Simulation summary

MACE-MPA-0 (machine-learned potential) gives CoPtRu₆Si₈ (Pm) an incompressibility of 195 GPa.
DFT (r2SCAN) gives Hf₈Co₄As₃P (Cm) a volume of 16.8 Å^3/atom.
hybrid DFT (HSE06) gives Y₃Zn₂Ga (P-3m1) a formation energy of -0.51 eV atom⁻¹.
hybrid DFT (HSE06) predicts that B1 NbC (+1.6% isotropic strain within the (110) plane) has a computed band gap of 0.00 eV. When unstrained NbC (NaCl type, Fm-3m) is measured, the band gap is 0 eV (a metal, no gap).
hybrid DFT (HSE06) gives AgZnGaS₃ (Cm) ((001) in-plane biaxial strain of +2%, no out-of-plane cell relaxation) a m_e* of 0.19 m₀.
vdW-DF-cx gives KTiF2Cl2 (P4/mmm) a total magnetic moment per atom of 0.17 μ_B/atom.
BEEF-vdW predicts that wurtzite-stannite MgCu₂SiSe₄ (uniaxially strained by -0.5% along [010]) has a computed band gap of 1.05 eV.
MACE-MPA-0 (machine-learned potential) predicts that UHg2 (P6/mmm) (+3.6% biaxial strain in the (0001) plane) (remark: without LO-TO splitting) has a highest optical phonon frequency at Γ of 97 cm^-1.